At the PET-MAD-S 1.6 (machine-learned potential) level, Ba2SrSc (P4mm, no. 99) shows a bulk modulus K of 12 GPa.